Calculated properties

r²SCAN+U gives Ti$_{15}$GaO$_{32}$ [Cm] a formation enthalpy of -3.17 eV per atom. r²SCAN gives Cs3Y15Sn4Se14 [P-1] a formation enthalpy of -1.79 eV per atom.